Calculated properties

Calculations on the reaction Cu(hfac)2* → Cu vacancy + Cu(hfac)2(g) at a top Cu atom (originally bonded to 4 Cl) on (001) CuCl2 (in-plane supercell area: 1.67 nm2) with r2SCAN+rVV10 (remark: not checked against measurements; a lower magnetic state may exist; its electronic state is in doubt) yield a desorption energy of the etch product of 1.21 eV.
With ωB97M-V/SMD//B3LYP-D4, we obtain for the aqueous cleavage of the Si-N bond of Si(OH)3-NH2 (a cluster model of silicon nitride) by water (helped by acetic acid) (3 additional explicit H₂O, etchant at 1 mol L⁻¹, associative reaction path) (remark: this method missed its lab check; ωB97M-V's Si-N barriers are far below those from measured etch rates) a Gibbs energy barrier at 25 °C (largest rise from the reactants or any minimum reached first) of 17.6 kJ/mol, a log10 of the Eyring rate per bond in s⁻¹ (25 °C, 1 mol/L of etchant) of 9.7 and a log10 of the second-order Eyring rate constant per bond in L mol⁻¹ s⁻¹ (25 °C, dilute limit) of 9.7.
Calculations on lone sodium atom on a free-standing one-layer 1T-TiS2 membrane with two S vacancies, one in each face and as near each other as possible with r2SCAN+rVV10 (remark: this method missed its lab check; includes a lasting relaxation of the sheet; the empty opening is metastable) yield a binding energy (at its deepest site, against the free atom, positive if bound) of 2.99 eV, an energy relative to the free atom (at the transition state for passing through) of -0.91 eV, an energy relative to bulk Na (at its deepest site) of -1.86 eV, an energy relative to bulk Na (at the transition state for passing through) of 0.22 eV, an energy relative to an adatom on the pristine sheet (at its deepest site) of 0.07 eV and an energy relative to an adatom on the pristine sheet (at the transition state for passing through) of 2.15 eV.
With ωB97M-V//ωB97X-D3(BJ), we obtain for the gas-phase dissociation RhCp(N2)⁺ → RhCp + N2⁺ (remark: not checked against measurements) a dissociation energy at 0 K of 10.18 eV.
With r2SCAN-D4/SMD//B3LYP-D4, we obtain for the hydrolysis of the Si-Si bond in Si(OH)3-SiH3 (a cluster model of silicon) in aqueous solution (in neat water with 6 additional explicit waters, associative route) (remark: this method missed its lab check) a Gibbs energy barrier at 25 °C (largest rise from the reactants or any minimum reached first) of 82.0 kJ/mol and a log10 of the Eyring rate per bond in s⁻¹ (25 °C, in pure water) of -1.6.
Calculations on Ge2H6 adsorbed on amorphous Si2N2O (1.7 NH2/nm², 3.4 OH/nm², 3.4 NH/nm²) (1.18 nm² supercell, gas pressure 10 Pa) with transition-state theory on rev-vdW-DF2//r2SCAN+rVV10 (remark: not checked against measurements; one patch of a glass that a learned potential made; the slab has a lower form) yield a log10 of the equilibrium fractional coverage by the intact molecule, ignoring reactions (250 °C) of -8.8.
With LAK on r2SCAN geometries, we obtain for a metal with a share of the trapped electrons at an O vacancy holding one H (charge -1; with two electrons trapped on metals) in a-InGaZnO4 obtained at a quenching rate of 3 K ps⁻¹ (remark: such values missed their lab check, which had only other elements; a learned potential made the glass; some sites may ionize in a larger cell; some sites include a lasting rearrangement of the glass; most sites are probably less stable than at charge +1) a size of the quadrupole coupling C_Q of ¹¹⁵In (mean over 16 sites where that is In) of 252 MHz, a size of the quadrupole coupling C_Q of ¹¹⁵In (lowest of 16 sites where that is In) of 118 MHz, a size of the quadrupole coupling C_Q of ¹¹⁵In (highest of 16 sites where that is In) of 419 MHz, a scatter (1σ) of the size of the quadrupole coupling C_Q of ¹¹⁵In (over 16 sites where that is In) of 100 MHz, a size of the quadrupole coupling C_Q of ¹¹⁵In (mean over the 4 sites where it's bonded to 3 O) of 346 MHz and a size of the quadrupole coupling C_Q of ¹¹⁵In (mean over the 4 sites where it's bonded to 4 O) of 212 MHz.
With HISS, we obtain for oxygen vacancy in amorphous In–Ga–O (In:Ga = 2:1) (remark: a learned potential made the glass; not checked against measurements) a standard deviation over sites of the lowest single-hop barrier (charge +2, the vacancy moves) of 0.43 eV.
Calculations on the fcc iridium (111) junction with a 4-atomic-plane rock-salt ZrN(001) liner (stack listed bottom to top, 5:3:5 surface unit cells, maximum strain 1.8%, twist between close-packed rows of successive crystals 14° then 14°, leads aligned) with r²SCAN (remark: an idealized interface) yield a net Bader charge per area of the lower Ir of -5.7 e/nm², a net Bader charge per area of the ZrN of 11.4 e/nm² and a net Bader charge per area of the upper Ir of -5.7 e/nm².
Calculations on the NH3-promoted aqueous-phase hydrolysis of the Si-O linkage in the SiF3-OSiH3 cluster representing SiO2 (3 additional explicit H₂O, etchant at 1 mol L⁻¹, associative reaction path) with r2SCAN-D4/SMD//B3LYP-D4 (remark: this method missed its lab check; in ωB97M-V/SMD it lies below a neighboring minimum, so is no barrier from that side) yield a Gibbs energy of the second transition state relative to the separated reactants (2 H transfers, 25 °C) of -10.7 kJ/mol and a Gibbs energy of the fifth transition state relative to the separated reactants (Si-O breaks, 25 °C) of -3.5 kJ/mol.
Calculations on the reaction O-H* + HfCl4 → O-HfCl3* + HCl at a full inhibitor layer of bis(dimethylamino)dimethylsilane (bound by SiMe2(NMe2)2 + 2 H* → SiC4H13N* + C2H7N; 2.0 per nm²), less one molecule per cell, on native oxide of tungsten, modeled as amorphous WO3 with 4.1 OH per nm² (1.46 nm² supercell, gas pressure 10 Pa) with transition-state theory on r2SCAN+rVV10 (remark: not checked against measurements; one patch of a glass that a learned potential made; with estimated vibrations) yield a Arrhenius activation energy of desorption of the gaseous product (250 °C) of 0.38 eV, a log10 of the prefactor of desorption of the gaseous product in s⁻¹ (250 °C) of 15.9 and a log10 of the rate constant of desorption of the gaseous product in s⁻¹ (250 °C) of 12.2.
With PBEsol on HSE06 geometries, we obtain for Co at an interstitial site in monoclinic hafnia (space group P2_1/c) (charge +3, spin 1, about Ci symmetry, nucleus: O with 1 Co at 1.84 Å and 3 Hf at 2.19 to 2.28 Å, 1.84 Å from the atom with the most spin, mean of 2 alike) (remark: another electronic state than HSE06's) an isotropic ¹⁷O hyperfine coupling a of -2.14 MHz, an axial ¹⁷O hyperfine coupling b (A∥ = a + 2b) of -4.14 MHz, a quadrupole coupling eQVzz/h of ¹⁷O of -4.56 MHz and a net spin on the atom (in its Voronoi cell) of 0.035 electrons.
With HSE, we obtain for a complex of Mg incorporated on the Ti sublattice and H at an interstitial site in anatase titanium dioxide (space group I4_1/amd) (most stable geometry for each charge state) (remark: an unsure charge correction; not checked against measurements) a change in formation energy at a hydrostatic volume change of +1.5% (charge -1, Fermi level at the valence band top) of -105 meV, a change in formation energy at +2% biaxial strain in the (001) plane (charge -1, Fermi level at the valence band top) of -330 meV and a change in formation energy at +1% strain under uniaxial stress along [100] in the most favourable orientation (charge -1, Fermi level at the valence band top) of -88 meV.
Calculations on an ordered monolayer of the thiol C2H6S (R-SH → RS* + ½ H2, R = ethyl) on bare Au(111) (5.49 molecules per nm², 2 per cell) with optB88-vdW on rev-vdW-DF2 geometries (remark: not checked against measurements; without the metal adatoms that real thiolates bind; without the herringbone reconstruction) yield a reaction energy per molecule (from the uncoated surface and the gas, negative if favourable) of -0.55 eV.
Calculations on a Zn atom (bonded to 4 O and 1 H; to 5 O without the defect; 1.95 Å from the defect) at an O vacancy holding one H (charge +1; as H on metal; the missing O was bonded to 1 In and 3 Zn; nearest metals Zn at 2.0 Å, In at 2.1 Å, Zn at 2.4 Å, Zn at 2.5 Å and Zn at 3.4 Å) in amorphous phase of In-Ga-Zn-O with 3:1:2 cation stoichiometry with LAK on r2SCAN geometries (remark: such values missed their lab check; a learned potential made the glass; the sign means little, as η is near 1) yield a quadrupole coupling C_Q of ⁶⁷Zn of 10.7 MHz.
Calculations on a C atom (in C9H17N2Zr; bonded to 3 H and N; one of 4 alike) of the adsorbed product of the step N-H* + ZrCp(NMe2)3 → N-Zr(C5H5)(NMe2)2* + HNMe2 on β-Si3N4(0001) with 6.0 NH2 and 6.0 NH per nm² (coverage 0.67 per nm²) with HSE06 ΔSCF on r2SCAN+rVV10 geometries (remark: not checked against measurements; the product may have lower forms) yield a core-level C 1s binding-energy shift (relative to C bonded to 3 H and N in gaseous ZrCp(NMe2)3) of -1.11 eV.
With ωB97M-V//ωB97X-D3(BJ), we obtain for the homogeneous gas-phase silylation step Ta(CH3)3Cl2 + SiH4 → Ta(SiH3)(CH3)3Cl + HCl a Eckart tunneling factor at the highest transition state (100 °C) of 1, a Eckart tunneling factor at the highest transition state (200 °C) of 1, a Eckart tunneling factor at the highest transition state (300 °C) of 1 and a Eckart tunneling factor at the highest transition state (400 °C) of 1.
Calculations on the formation of CH3COOH and Si(OH)3(OGeH3) from CH3C(O)OOH and Si(OH)3(GeH3) in aqueous solution (1 mol dm⁻³ in pure water, undissociated forms, no explicit solvent) with ωB97M-V/C-PCM//B3LYP-D4 (remark: checked against only a few measurements) yield a Gibbs energy of reaction at 25 °C of -468.5 kJ/mol.
With ωB97M-V//ωB97X-D3(BJ), we obtain for Si(CF3)Cl2 → SiCl2 + CF3 (gas phase) (remark: not checked against measurements) a bond dissociation energy at 0 K of 1.62 eV.
With optB88-vdW//rev-vdW-DF2, we obtain for the reaction Co(Cp)* + O* → Co(cyclo[CCHCHCHCH])* + OH* on Co(0001) (remark: this method puts whole depositions too far uphill) a reaction energy (each species adsorbed separately) of 0.57 eV.
Calculations on the reaction CHC* → CH* + C* on Co/Si-terminated CoSi(100) precovered with 12.8 Si per nm² (periodic surface cell of 1.17 square nanometres) with harmonic transition-state theory on r2SCAN+rVV10//rev-vdW-DF2 (remark: the same calculation in rev-vdW-DF2 missed its lab check on clean surfaces' barriers; the barrier may be too high, as the path starts above the reactants' lowest state; the slab's lower magnetic state isn't used) yield a log10 of the forward rate constant in s⁻¹ (200 °C) of -0.6, a log10 of the forward rate constant in s⁻¹ (300 °C) of 1.9 and a log10 of the forward rate constant in s⁻¹ (400 °C) of 3.6.
With PBEsol (partly with r2SCAN force constants) + T-matrix and Boltzmann transport, we obtain for interstitial Li in zinc-blende InAs (space group F-43m) (charge +1, no free-carrier scattering, 1e20 defects/cm³) (remark: the same calculation in r2SCAN missed its lab check on dopants that give free carriers; the defect's scattering is probably a little low; the host's gap nearly or wholly closes in this functional) a reduction of the lattice thermal conductivity at 300 K of 19 % and an added thermal resistivity at 300 K of 12 m K/kW.
Calculations on single Rh atom on freestanding InSe monolayer with one Se vacancy in the top Se layer (at the global energy minimum) with r2SCAN+rVV10 yield a height above the sheet's mid-plane of 0.10 Å, a Bader charge of Rh of -0.77 e, a Hirshfeld moment of Rh of 0.37 μB, a net spin moment of 1 μB and a shortest Rh-In distance of 2.58 Å.
With GGA-PBEsol, we obtain for Ni randomly substituted for Si in orthorhombic dinickel silicide (space group Pnma) (concentration 9% on the silicon sublattice, 3.1 per 100 sites overall) a shortest distance from Si to the nearest Si of 2.97 Å, a shortest distance from Si to the nearest Ni of 2.23 Å and a shortest distance from Ni to the nearest Ni of 2.33 Å.
With BEEF-vdW on rescaled rev-vdW-DF2 geometries, we obtain for Si in place of one Ru atom 2.2 Å below the Ru/Si-terminated CsCl-type RuSi(110) surface (remark: the same calculation in rev-vdW-DF2 missed its lab check on pure metals; metastable, as a structure with a displaced host atom lies lower) a substitution energy (Si taken from solid Si, Ru returned to solid Ru) of 2.59 eV and a segregation energy (from the like site 4.2 Å deep, negative if this site is favored) of -0.88 eV.
Calculations on wurtzite AlN with 12.5% In and 12.5% Gd on the cation sublattice (single-domain, fully relaxed Al36In6Gd6N48 supercell, one special quasi-random structure) with DFT-LDA (remark: not checked against measurements) yield a piezoelectric constant e33 of 1.69 C/m², a piezoelectric constant e31 of -0.70 C/m², a piezoelectric constant e15 of -0.45 C/m² and a piezoelectric constant e31,f of a clamped film of -1.39 C/m².
With transition-state theory on r2SCAN+rVV10 (no better than guessing on published processes), we obtain for the initial uptake of (cyclopentadienyl)tris(dimethylamido)hafnium after the inhibitor butylphosphonic acid (100 Pa; a full layer wherever it stays) on bare ruthenium(0001) versus amorphous HfO2, OH coverage 6.7 nm⁻² (gas-phase precursor at a pressure of 10 Pa) (remark: this method missed its lab check on sticking probabilities; first steps on ideal surfaces, not a film's selectivity; one patch of a glass that a learned potential made; this approach missed its lab check on selectivity; uptake on HfO2 is rough; uptake on Ru(0001) may be too low) a log10 of the uptake rate on Ru(0001) over that on HfO2 (150 °C) of -72.3 and a log10 of the uptake rate on Ru(0001) over that on HfO2 (250 °C) of -58.5.
Calculations on removal of one neutral carbon atom from gaseous C2H⁻ to leave CH⁻ (parent molecule: ethynyl radical) with ωB97M-V//ωB97X-D3(BJ) (remark: not checked against measurements) yield a dissociation energy at 0 K of 9.36 eV.
With HSE06-D3(BJ)//r2SCAN+rVV10, we obtain for the reaction MoCl5 → MoCl4* + Cl* at a full inhibitor layer of 3-hexyne (bound by hexyne + H* → C6H11*; 2.7 per nm²) on OH-terminated a-MoO3 (4.1 OH/nm²) as a model for molybdenum native oxide (1.46 nm² periodic slab model) (remark: not checked against measurements; a product has no bond to the surface, and might desorb; a surface atom is drawn up, over an unknown barrier; its electronic state is in doubt; may be too low, as electrons probably enter the slab's coarsely sampled conduction band; one patch of a glass that a learned potential made) a reaction energy (from the separated reactants to the adsorbed products) of -1.47 eV.
Calculations on the gas-phase reaction Ga(OMe)3 + H2S → Ga(OMe)2(SH) + MeOH with transition-state theory on PBE0-D3(BJ) (remark: not checked against measurements; the reactants first form a complex; the barrier from the reactants' complex may be much higher) yield a log10 of the rate per molecule in s⁻¹ under 100 Pa of the co-reactant (200 °C) of 5.5, a log10 of the rate per molecule in s⁻¹ under 100 Pa of the co-reactant (300 °C) of 4.9 and a log10 of the rate per molecule in s⁻¹ under 100 Pa of the co-reactant (400 °C) of 4.5.
Calculations on the gas-phase dissociative electron attachment e⁻ + CH2=CMeCOOMe → CH3C(CH2)CO⁻ + OCH3 (parent molecule: methyl methacrylate) with PBE0-D3(BJ)//ωB97X-D3(BJ) (remark: not checked against measurements; a ground state's spin is unsure) yield a thermochemical threshold energy at 0 K of 3.74 eV.
Calculations on an O atom (bonded to 3 Ga at 1.81 to 1.93 Å) in amorphous In-Ga mixed oxide with a molar In-to-Ga ratio of 1:2 (no defects, quench #2) with HSE06 on r2SCAN geometries (remark: such values missed their lab check; a learned potential made the glass) yield a quadrupole coupling C_Q of ¹⁷O of 5.45 MHz.